Crystal & Space group & System & Functional & Result \\
\hline
YLaSeS & R3m & In incorporated on the Y sublattice, 1 of 7 replaced & DFT-PBEsol & density of states N(E) averaged over approximately E$_F$ ± 0.4 eV 0.454 states/eV per atom \\
Au$_2$Cu$_4$Pd & P-4m2 & - & EAM (force field) & cell volume per atom 15 Å³/atom \\
InSbS$_2$Se & P2$_1$/m & sheet, 2 monolayers & r²SCAN+D3(BJ)-ATM & cleavage energy E$_{cl}$ 0.4 J/m2 \\
Zn$_3$STe$_2$ (010) & Imm2 & film thickness 12.4 Å & DFT-HSE06 & mean nearest-neighbour (NN) spacing 2.443 Å; slab thickness d between the centres of the outermost atoms 10.80 Å; min. internuclear distance 2.307 Å \\